Computed values

In₃AlO₆ (space group R3) / MACE-MPA-0 (machine-learned potential) / c44 71.91 GPa / Poisson's ratio (Hill) 0.301 / longitudinal sound velocity v_l (polycrystalline) 6.383 km s⁻¹ / speed of sound (shear waves, polycrystal) 3.403 km s⁻¹ / Debye characteristic temperature from elastic data 495.8 K
(110)-oriented θ-Al₂O₃ surface (space group C2/m), 5.7 Å film / PBE+D3(BJ) / calculated E_g (direct) 3.968 eV [measured: bulk Al2O3 (sapphire, R-3c): band gap 9.0 eV (300 K)]
TiNbO₄, (100) surface slab, about 10 Å thick ({110} on the underlying tetragonal axes), with Se for the outermost O / PBE / mean nearest-neighbour distance 2.042 angstrom / thickness d from the bottommost to the topmost atom 10.99 angstrom / separation between a replacement atom and the closest atom in the rest of the thin film 2.531 angstrom
(100)-oriented Ga₃Al₂As₅ surface (space group Imm2), 8.1 Å film / RPBE (remark: doubtful: it includes the strain energy of another functional's geometry) / surface energy 0.52 J/m²
(112̄0)-oriented hexagonal HfB₂ surface, 6.3 Å film / r2SCAN / DOS within ~0.2 eV of E_F 0.326 states/eV per atom
(110)-oriented thortveitite-type Mg₂As₂O₇ surface, 10.2 Å film / SevenNet-0+D3(BJ) (machine-learned potential) / surface energy 0.72 J/m²
(101̄0)-oriented ZrN surface (space group P6₃/mmc), 8.2 Å film / revPBE / DOS within ~0.2 eV of E_F 0.367 states/eV per atom
Na4Mg4Sb3P (space group Cm), neutral Na vacancy (site 4 of 4), 48-atom cell / PBE (remark: doubtful) / net spin magnetic moment per cell 0.411 μ_B / largest single-site spin moment (m_max) 0.021 μ_B
alpha-quartz BeF₂ (space group P3₁21), Ga substituting for Be, 1 in 9 / PBE / net spin magnetic moment per cell 1 μ_B / largest single-site spin moment (m_max) 0.165 μ_B
TaWS4 (space group P-6m2) / rev-vdW-DF2 / DOS within ~0.4 eV of E_F 0.332 states/eV per atom
2H-VS2 (space group P63/mmc) / vdW-DF / DOS within ~0.2 eV of E_F 0.391 states/eV per atom / spin polarisation near the Fermi level -39.82 % / largest single-site spin moment (m_max) 0.801 μ_B
(100)-oriented W₂MoGe₂Si₄ surface (space group Fmm2), 4.6 Å film / PET-OMAD-S (machine-learned potential) / surface energy 1.98 J/m²
AlB₃N₂P₂ (space group Cm) / r2SCAN+D3(BJ) (remark: doubtful) / harmonic mean of the directional hole effective masses 0.620 m0
GaAl₂ (space group C2/c) / MACE-MPA-0 (machine-learned potential) / cell volume per atom 16.9 Å³/atom
FeSb₂, (001) surface slab, about 8 Å thick, with Co for the outermost Fe / PBE / calculated band gap 0.00 eV
(112̄0)-oriented CaMn₂PAs surface (space group P3m1), 7.5 Å film / r2SCAN / magnetic moment 1.17 Bohr magnetons per atom